First-principles data

ZnTe (F-43m), Rh on Zn's site; r²SCAN+rVV10 with HSE06 band edges (remark: spin-orbit coupling matters here, and is left out; less sure for a partly filled d or f shell); donor level (+/0) above Ev: 0.35 eV; donor level (+/0) below Ec: 1.97 eV; acceptor level (0/-) above Ev: 1.24 eV; acceptor level (0/-) below Ec: 1.08 eV
AlN, Sb dopant on a N site, net magnetization 1 μB (q = +5), 0 μB (q = +4), metastable geometry for q = +4; r2SCAN (remark: one charge is never the lowest (negative U); the spin is unsure; an unsure charge correction; this method missed its lab check); transition level (5+/4+) above Ev: 0.29 eV; transition level (5+/4+) below Ec: 4.61 eV
cubic In2O3, N dopant on an O site, overall spin moment 2 μB when the defect charge is +3, 1 μB when it is +2; HSE06; triple donor level (3+/2+) above Ev: 1.27 eV; triple donor level (3+/2+) below Ec: 1.34 eV
GaP, P vacancy defect neighboring a Cd dopant on a Ga site, most stable configuration of each charge state; HSE06 (remark: the spin is unsure; not checked against measurements); double acceptor level (-/2-) above Ev: 1.65 eV; pressure coefficient of the (-1/-2) transition level relative to the valence band maximum: -9 meV/GPa; ∂(E_CBM − ε(-1/-2))/∂P: -11 meV/GPa
adsorbed Al atom on an isolated single layer of 2D antimony in the buckled honeycomb phase; HSE06 (remark: such values missed their lab check); donor level (+/0) above Ev: 0.17 eV; donor level (+/0) below Ec: 1.63 eV; vacuum-aligned ε(+1/0): -5.07 eV; acceptor level (0/-) above Ev: 1.33 eV; acceptor level (0/-) below Ec: 0.48 eV; vacuum-aligned ε(0/-1): -3.92 eV
InP, Sn dopant on an In site neighboring a P-on-In antisite defect, most stable configuration of each charge state; r2SCAN (remark: the pair may not be bound); double donor level (2+/+) above Ev: 0.44 eV; pressure coefficient of the (+2/+1) transition level relative to the valence band maximum: -17 meV/GPa; ∂(E_CBM − ε(+2/+1))/∂P: 103 meV/GPa
1T-HfS2 (P-3m1), vanadium dopant on a Hf site; HSE06 (remark: less sure for a partly filled d or f shell; this method missed its lab check); acceptor level (0/-) above Ev: 0.39 eV; acceptor level (0/-) below Ec: 1.47 eV
GaAs, F dopant on an As site, overall spin moment 1 μB when the defect charge is +1, 0 μB when it is 0; DD-r²SCAN (remark: one charge is never the lowest (negative U); it has rearranged away from the named sites); donor level (+/0) above Ev: 0.33 eV; donor level (+/0) below Ec: 1.02 eV
an extra Ag atom in amorphous Al3O3N, mean over cells' lowest sites; PBEsol on r²SCAN geometries (remark: not checked against measurements; a learned potential made the glass; charge or spin leaves the guest in some cells); double donor level (2+/+) above Ev: 0.02 eV
HfZrO4 (Pc), Ga on Hf's site next to Ta on Hf's site, an ordered alloy, in its lowest form at each charge; r2SCAN (remark: not checked against measurements); acceptor level (0/-) above Ev: 4.20 eV; pressure coefficient of the (0/-1) transition level relative to the valence band maximum: 16 meV/GPa; ∂(E_CBM − ε(0/-1))/∂P: -3 meV/GPa
α-As2Te3, Ag interstitial defect; DD-RSH-CAM + a hydrogenic model with r²SCAN's band mass (remark: a lower state may be missing; spin-orbit coupling matters here, and is left out; less sure for a partly filled d or f shell; this method missed its lab check); donor level (+/0) above Ev: 0.61 eV; donor level (+/0) below Ec: 0.00 eV
Si, O interstitial defect neighboring a N interstitial defect, overall spin moment 1 μB when the defect charge is 0, 0 μB when it is -1; HSE06 (remark: one charge is never the lowest (negative U)); acceptor level (0/-) above Ev: 1.02 eV; acceptor level (0/-) below Ec: 0.12 eV
rhombohedral Bi2Se3 (R-3m), Zn interstitial defect; HSE06 + a hydrogenic model with r²SCAN's band mass (remark: a lower state may be missing; spin-orbit coupling matters here, and is left out; this method missed its lab check); double donor level (2+/+) above Ev: 0.84 eV; double donor level (2+/+) below Ec: 0.00 eV; donor level (+/0) above Ev: 0.84 eV; donor level (+/0) below Ec: 0.00 eV
β-Ga2O3 (C2/m), Co on Ga's site, on the Ga site with 6 O neighbours at a mean 2.00 Å, net spin 2 μB at charge 0 and 3 μB at charge -1, in a metastable form at charge 0; HISS (remark: a lower electronic state was found; this method missed its lab check); acceptor level (0/-) above Ev: 2.47 eV; acceptor level (0/-) below Ec: 2.92 eV
an extra Sb atom in amorphous La2O3, mean over cells' lowest sites; HSE06 on r²SCAN geometries (remark: not checked against measurements; a learned potential made the glass; this method may prefer other sites); transition level (3+/+) above Ev: 2.96 eV; transition level (+/-) above Ev: 2.99 eV
an extra Fe atom in organosilicate glass (SiCOH) with two methyl groups to three Si, mean over cells' lowest sites; HSE06 on r²SCAN geometries (remark: not checked against measurements; the glass is a bond-switching model); double donor level (2+/+) above Ev: 2.88 eV; donor level (+/0) above Ev: 4.18 eV; acceptor level (0/-) above Ev: 5.94 eV
3C-SiC (F-43m), Zn dopant on a Si site, overall spin moment 1 μB when the defect charge is -1, 0 μB when it is -2; r2SCAN (remark: this method missed its lab check); double acceptor level (-/2-) above Ev: 1.05 eV; double acceptor level (-/2-) below Ec: 0.68 eV
baddeleyite (ZrO2), Se dopant on an O site, oxygen site having 4 zirconium neighbours, mean distance 2.21 Å, excess of spin-up over spin-down worth 0 μB at charge +6 and 1 μB at charge +5, charge +6 relaxed to a metastable form; HSE06 (remark: it has rearranged away from the named sites; one charge is never the lowest (negative U); an unsure charge correction); transition level (6+/5+) above Ev: 0.93 eV; transition level (6+/5+) below Ec: 4.36 eV
Al7BN8 (Cm), Au interstitial defect, ordered phase of the alloy; r²SCAN with HSE06 band edges (remark: a lower state may be missing; spin-orbit coupling matters here, and is left out; less sure for a partly filled d or f shell; a charge may not be stable; the host's gap may be too narrow); double donor level (2+/+) above Ev: 0.24 eV; double donor level (2+/+) below Ec: 4.84 eV; double acceptor level (-/2-) above Ev: 4.59 eV; double acceptor level (-/2-) below Ec: 0.50 eV
tetragonal BaTiO3, Li dopant on a Ti site; DD-RSH-CAM (remark: the perfect host is probably unstable at 0 K; the carriers may be the host's own; a charge may not be stable); donor level (+/0) above Ev: 1.16 eV; donor level (+/0) below Ec: 3.15 eV
cubic Y2O3, Co dopant on an Y site, yttrium site having 6 oxygen neighbours, mean distance 2.28 Å, excess of spin-up over spin-down worth 3 μB at charge -1 and 2 μB at charge -2, charge -1 relaxed to a metastable form; DD-r²SCAN; double acceptor level (-/2-) above Ev: 5.96 eV; double acceptor level (-/2-) below Ec: 0.85 eV
cubic BAs, C dopant on an As site neighboring a Be dopant on a B site, most stable configuration of each charge state; r2SCAN (remark: the pair may not be bound; not checked against measurements); double acceptor level (-/2-) above Ev: 0.34 eV; pressure coefficient of the (-1/-2) transition level relative to the valence band maximum: -1 meV/GPa; ∂(E_CBM − ε(-1/-2))/∂P: -6 meV/GPa
β-Si3N4, H interstitial defect neighboring a Si-on-N antisite defect, nitrogen site having 3 silicon neighbours, mean distance 1.74 Å, excess of spin-up over spin-down worth 1 μB at charge -1 and 0 μB at charge -2, charge -1 relaxed to a metastable form; HISS (remark: one charge is never the lowest (negative U); the pair isn't bound at some charges; this method missed its lab check); double acceptor level (-/2-) above Ev: 4.04 eV; double acceptor level (-/2-) below Ec: 2.58 eV
added La atom in a-MgAl2O4, averaged over the lowest-energy site in each cell; r2SCAN (remark: not checked against measurements; a learned potential made the glass; charge or spin leaves the guest in some cells; a charge between them is left out, as it didn't stay on the guest); transition level (3+/+) above Ev: 3.36 eV
one excess Bi atom in hydrogenated a-SiN at 20 at.% H, averaged over the lowest-energy site in each cell; DD-PBE0 on r²SCAN geometries (remark: not checked against measurements; the glass is a bond-switching model; the guest binds to a flaw of the glass in some cells); triple donor level (3+/2+) above Ev: 1.52 eV; double donor level (2+/+) above Ev: 2.12 eV; donor level (+/0) above Ev: 2.71 eV; acceptor level (0/-) above Ev: 3.34 eV
rhombohedral LiNbO3 (R3c), vanadium dopant on a Nb site; HSE06 (remark: less sure for a partly filled d or f shell; the carriers may be the host's own; a charge may not be stable; the host's gap is unsure; this method missed its lab check); transition level (2+/0) above Ev: 1.43 eV; transition level (2+/0) below Ec: 3.70 eV
rutile SnO2 (P4_2/mnm), Ga dopant on a Sn site neighboring a F dopant on an O site, most stable configuration of each charge state; DD-r²SCAN (remark: not checked against measurements); donor level (+/0) above Ev: 1.01 eV; pressure coefficient of the (+1/0) transition level relative to the valence band maximum: -8 meV/GPa; ∂(E_CBM − ε(+1/0))/∂P: 62 meV/GPa
an extra Mo atom in amorphous Zn2SiO4, mean over cells' lowest sites; PBEsol on r²SCAN geometries (remark: not checked against measurements; a learned potential made the glass); transition level (4+/3+) above Ev: 0.98 eV
cubic La2O3 (Ia-3), Pd interstitial defect; DD-RSH-CAM (remark: a lower state may be missing; less sure for a partly filled d or f shell; r2SCAN misplaces the host's 4f levels; a charge may not be stable; the host's gap may be too wide; this method missed its lab check); transition level (3-/4-) above Ev: 5.95 eV; transition level (3-/4-) below Ec: 0.26 eV
CdTe, Al dopant on a Cd site; HSE06 + a hydrogenic model with r²SCAN's band mass (remark: spin-orbit coupling matters here, and is left out; this method missed its lab check); donor level (+/0) above Ev: 1.56 eV; donor level (+/0) below Ec: 0.01 eV [lab value: CdTe (F-43m): defect level below the conduction band 14 meV (for Al, donor, Cd site), defect level below the conduction band 0.014 eV (for Al, donor, substitutional)]
InAlP2 (P-4m2), Na on In's site; DD-RSH-CAM (remark: not converged with the cell's size; a charge may not be stable); donor level (+/0) above Ev: 0.41 eV; donor level (+/0) below Ec: 1.96 eV
an extra Co atom in amorphous silicon oxycarbide with 9% C and no H, mean over cells' lowest sites; r²SCAN+rVV10 on r²SCAN geometries (remark: not checked against measurements; the glass is a bond-switching model); double donor level (2+/+) above Ev: 1.31 eV; donor level (+/0) above Ev: 2.37 eV; acceptor level (0/-) above Ev: 3.65 eV